Computed values

cubic Y2O3 [Ia-3], F_O–V_O center, charge 0, spin 1/2, about C1 symmetry, nucleus: Y with 6 O at 2.26 to 2.34 Å, 3.75 Å from the atom with the most spin
functional: DD-PBE0 on HSE06 geometries
remark: hardly checked against measurements for such a metal; the orbital term is left out, and may be large; the isotropic part lacks core polarization
A_iso(⁸⁹Y): -12.6 MHz
Y-89 axial HFCC b (A∥ = a_iso + 2b): -0.94 MHz